DFT results

GdH3 [P63/mmc], +2% biaxial strain in the (0001) plane, other dimensions held / HSE06 / density of states within about 0.2 eV of the Fermi energy: 0.013 states/eV per atom / maximum local spin moment: 6.864 μ_B
tetragonal MgBeSe2 [I-42d] / PET-OMat-S (machine-learned potential) / atomic volume: 21.7 Å³/atom